Simulation summary

* PbSc2ZrO6 (I-42m): DFT-PBEsol ρ 6.498 g/cm3, mean nearest-neighbour distance 2.137 Å, lattice constant a 5.499 Å, lattice constant c 8.185 Å, mean Sc-site bond distance (CN = 6) 2.076 Å
* SnHgSeTe (Pmm2): DFT-PBEsol ρ 7.954 g/cm3, mean nearest-neighbour distance 2.838 Å, lattice constant a 4.372 Å, length of lattice vector b 5.730 Å, lattice constant c 4.382 Å, mean Hg-site bond distance (CN = 4) 2.864 Å